[r2SCAN] a-InGaZnO4 at a low density of 5.53 g/cm³, Ga atom (bonded to 4 O; 3.33 Å from the defect) at an O vacancy holding one H (charge -1; as H on metal; the missing O was bonded to 1 In and 2 Zn; nearest metals Zn at 1.2 Å, In at 1.9 Å, Zn at 2.1 Å, Ga at 3.1 Å and Zn at 3.7 Å) (remark: such values missed their lab check; a learned potential made the glass; metals trap two of the electrons, and in HSE06 such forms are almost never as stable as charge +1; includes a lasting rearrangement of the glass; the sign means little, as η is near 1): ⁷¹Ga quadrupole coupling C_Q (eQV_zz/h) = -13.3 MHz, EFG asymmetry parameter η = 0.99